DFT results

LaLiGeO$_4$ (space group I$\bar{4}$) | DFT-PBE | mass per unit volume 5.04 g/cm³ | decomposition energy (negative if stable) 48 meV atom⁻¹ | cohesive energy 5.58 eV per atom
Cr$_2$H$_9$N$_3$ (space group Cmm2) | r²SCAN+rVV10 | magnetic moment per atom 0.0 Bohr magnetons per atom
zinc iron oxide Zn$_2$FeO$_3$ (space group Cmc2$_1$), start: HSE06 | spin-polarised G₀W₀@HSE06 | separation between the conduction band edge and the lowest unoccupied d level in G₀W₀ starting from HSE06 3.27 eV
double perovskite WCrCa$_2$O$_6$ | DFT-r2SCAN | maximum on-site magnetic moment 2.19 Bohr magnetons | J$_s$ 0.21 T | absolute value of the spin polarization at E$_F$ 100 % | FM stabilisation energy against the most favourable competing order 72 meV per magnetic atom
barium manganese tin arsenide Ba$_2$Mn$_2$SnAs$_4$ (space group P$\bar{4}$m2) | DFT-r2SCAN | formation energy -0.9 eV per atom
rubidium sodium aluminum hydride RbNaAl$_2$H$_4$ (space group P2$_1$/m) | DFT-HSE06 | theoretical smallest valence-to-conduction band separation at the same k-point 1.43 eV
Bi$_2$CsBS$_5$ (space group P2$_1$/m) | r²SCAN+rVV10 | formation energy -0.7 eV per atom
lithium copper sulfide LiCu$_2$S$_2$ (space group R3m) | the learned potential PET-MAD, at its own relaxed structure and not DFT's | equilibrium volume predicted by a machine-learned interatomic potential 15.56 Å³ per atom | MLFF-predicted E$_{form}$ after MLFF relaxation -0.608 eV per atom | energy relative to competing phases from a machine-learning potential at its own optimized geometries 37 meV atom⁻¹
silver manganese hafnium selenide Ag$_2$MnHfSe$_4$ (space group I$\bar{4}$2m) | DFT-PBE | mass per unit volume 5.83 g/cm³ | decomposition energy (negative if stable) 138 meV atom⁻¹ | cohesive energy 3.78 eV per atom
Zn2MnPI3 (space group Pmm2) | DFT-r2SCAN | magnetic moment per atom 0.0 Bohr magnetons per atom
titanium tin oxide Ti$_2$SnO$_6$ (space group P2$_1$/c) | DFT-r2SCAN | magnetic moment per atom 0.0 Bohr magnetons per atom
TlLa2Cl7 (space group C2/m) | DFT-HSE06 | formation energy -2.3 eV per atom
EuSrNI (space group C2/m) | r²SCAN+U, with Eu²⁺ and U = 5 eV | electronic band gap from Hubbard-corrected r2SCAN with 4f states included 1.39 eV
MnGeF8 (space group Imm2) | DFT-r2SCAN | magnetic moment per atom 0.0 Bohr magnetons per atom
manganese rhodium hydride Mn$_3$RhH (space group P6$_3$/mmc) | DFT-r2SCAN | formation energy -0.2 eV per atom
Na$_5$C$_4$N$_3$ (space group Imm2) | DFT-r2SCAN | formation energy -0.3 eV per atom
calcium rhodium oxide Ca$_2$Rh$_3$O$_8$ (space group R$\bar{3}$m), double counting: following, kelvin: 600 | PBEsol+DMFT at 600 K, paramagnetic | theoretical paramagnetic-phase band gap from dynamical mean-field theory 0.0 eV | DMFT mass enhancement 1.5 | Sommerfeld coefficient γ per formula unit from DMFT 37.5 mJ/(mol K²) | largest long-lived local moment along one axis in paramagnetic DMFT 0.4 Bohr magnetons | maximum instantaneous local moment along a single axis (DMFT) 1.37 Bohr magnetons
Ca7Ge (space group Cmcm) | DFT-PBE | mean atomic volume 38 Å³ per atom
calcium palladium tin oxide Ca$_8$PdSnO$_{12}$ (space group R$\bar{3}$) | DFT-r2SCAN | mean atomic volume 13 Å³ per atom
RuPS (space group P21/c) | an optimally tuned hybrid (PBE-based, with a spin-orbit correction) | theoretical smallest vertical gap minus fundamental gap at the optimally tuned hybrid level 0.15 eV
Sc$_2$Be$_{15}$Al$_2$ intermetallic (space group R$\bar{3}$m) | DFT-PBE | mean atomic volume 10 Å³ per atom
YGaI (space group P-3m1) | r²SCAN+rVV10 | magnetic moment per atom 0.0 Bohr magnetons per atom
rubidium iodide RbI$_3$ (space group Pnma) | r²SCAN+rVV10 | G 5 GPa | elastic modulus (E) 14 GPa
Ca2CoFeO6 (space group P21/c) | r²SCAN+U | mean atomic volume 11 Å³ per atom
cesium sodium strontium chloride CsNaSr$_2$Cl$_6$ (space group Pmn2$_1$) | r²SCAN+rVV10 | mean atomic volume 31 Å³ per atom
rhodium palladium arsenide RhPdAs (space group P$\bar{6}$2m) | DFT-r2SCAN | bulk modulus B$_0$ 190 GPa
cesium thallium scandium chloride CsTl$_2$ScCl$_6$ (space group F$\bar{4}$3m) | r²SCAN+rVV10 | mass per unit volume 4.12 g/cm³ | decomposition energy (negative if stable) 65 meV atom⁻¹ | cohesive energy 3.71 eV per atom
MgH$_5$B (space group P6$_1$) | DFT-r2SCAN | mean atomic volume 13 Å³ per atom
BaSn(BO3)2 (space group R-3) | r²SCAN+rVV10 | mean atomic volume 13 Å³ per atom
Ni$_2$CsOF$_5$ (space group I$\bar{4}$m2) | r²SCAN+U | mean atomic volume 14 Å³ per atom
CrAsO$_4$ (space group I4$_1$md) | PBE+U | formation energy -1.8 eV per atom [expt.: CrAsO4 (phase not stated): formation enthalpy -1062.1 kJ/mol, or -1.8347 eV/atom (298.15 K)]
TlHgF3 (space group Cmcm) | DFT-HSE06 | theoretical E$_{gap}$ 3.0 eV